First-principles data

PdV$_{3}$Sb$_{3}$ [P2$_{1}$] | r²SCAN+rVV10 | formation energy from the elements -0.27 eV atom⁻¹
In$_{2}$ZnP$_{2}$Te [Imm2] | r²SCAN+rVV10 | formation energy from the elements -0.41 eV atom⁻¹
NiV$_{2}$SbPo [P$\bar{6}$m2] | r2SCAN | formation energy from the elements -0.11 eV atom⁻¹
Ga$_{3}$Cr$_{2}$Si [P4/mmm] | r2SCAN | formation energy from the elements 0.05 eV atom⁻¹
AgBI4 [I-4] | r2SCAN | formation energy from the elements -0.16 eV atom⁻¹
Ruddlesden–Popper V$_{2}$Sr$_{3}$O$_{7}$ | HSE06 | formation energy from the elements -2.90 eV atom⁻¹
AuPrSbAs [P4/nmm] | r2SCAN | formation energy from the elements -0.83 eV atom⁻¹
Ti$_{3}$NdBa$_{2}$H$_{3}$O$_{6}$ [P6$_{3}$/mmc] | r2SCAN | formation energy from the elements -2.44 eV atom⁻¹
VMnZn$_{3}$N$_{4}$ [C2] | r2SCAN | formation energy from the elements -0.46 eV atom⁻¹
Y$_{6}$O$_{10}$ [C2/m] | r2SCAN | formation energy from the elements -3.58 eV atom⁻¹
HfNi$_{3}$O$_{5}$ [Pc] | r²SCAN+U | formation energy from the elements -2.09 eV atom⁻¹
Os$_{2}$Re$_{2}$ScB$_{3}$C$_{2}$ [P6$_{3}$/mmc] | r2SCAN | formation energy from the elements -0.33 eV atom⁻¹
Al$_{2}$ZnGeSe$_{6}$ [Fdd2] | r²SCAN+rVV10 | formation energy from the elements -0.75 eV atom⁻¹
GeNbO$_{4}$ [Cc] | r2SCAN | formation energy from the elements -2.31 eV atom⁻¹
MgPdC [C2/m] | r2SCAN | formation energy from the elements -0.41 eV atom⁻¹
ordered NiSb$_{0.5}$P$_{0.5}$ [P2$_{1}$/m] | r²SCAN+rVV10 | formation energy from the elements -0.34 eV atom⁻¹